Calculated properties

[LDA] Sc4IrPt2Zn (space group R-3m): density of states N(E) averaged over approximately E_F ± 0.4 eV = 0.614 states/eV per atom